Calculated properties

Crystal, Symmetry, Case, Functional, Interatomic distance of the most elongated Nb-Al neighbor pair at 0% strain in tension [Å], Interatomic distance of the most elongated Nb-Al neighbor pair at 1% strain in tension [Å], Interatomic distance of the most elongated Nb-Al neighbor pair at 2.5% strain in tension [Å], Interatomic distance of the most elongated Nb-Al neighbor pair at 5% strain in tension [Å], Interatomic distance of the most elongated Nb-Al neighbor pair at 7.5% strain in tension [Å], Interatomic distance of the most elongated Nb-Al neighbor pair at 10% strain in tension [Å]
tetragonal NbAl3, "I4/mmm, tetragonal", "D022 structure, uniaxial tension along [100] at a constant hydrostatic pressure of 4 GPa, all other stress components relaxed, stress and strain measured from the hydrostatic state", r²SCAN, 2.848, 2.860, 2.878, 2.911, 2.946, 2.982